First-principles data

rev-vdW-DF2 gives ZrSe₂O₆ (space group P3̄m1) (+1.5% biaxial strain in the (0001) plane) (remark: doubtful) an electron band mass of 0.82 m_0. r2SCAN+rVV10 predicts that Be2Mg3Se2Te3 (space group R3m) (-1% biaxial strain in the (0001) plane) has an electron band mass of 0.25 m_0.